Computed values

Compound & Space group & Functional & Energy of the next conduction band above the lowest one [eV] & Valence-band hole effective mass [m_e] & Hole DOS mass m$_{dh}$ [m_e] & Valence-band effective DOS at 300 K [cm⁻³] & Energy separation ΔE to the next valence band [eV] \\
\hline
tetragonal Cs$_2$CeAs$_2$O$_8$ & I4$_1$/amd & DFT-r2SCAN & 0.00 & 3.1 & 7.5 & 5.2e+20 & 0.00 \\
cubic PaRhBa$_2$O$_6$ & Fm$\bar{3}$m & DFT-r2SCAN & 0.00 & 1.8 & 9.7 & 7.6e+20 & 0.00 \\
tetragonal CeC$_2$O$_6$ & I$\bar{4}$2d & DFT-r2SCAN & 0.00 & 3.1 & 4.6 & 2.5e+20 & 0.00 \\
monoclinic UK$_2$B$_2$O$_7$ & C2/c & DFT-r2SCAN & 0.00 & 3.1 & 3.8 & 1.9e+20 & 0.00 \\
trigonal CeCaLi$_6$O$_6$ & P$\bar{3}$1c & DFT-r2SCAN & 0.00 & 7.1 & 14 & 1.3e+21 & 0.00 \\
monoclinic LaCsP$_4$O$_{12}$ & P2$_1$ & DFT-r2SCAN & 0.00 & 23 & 23 & 2.8e+21 & 0.00 \\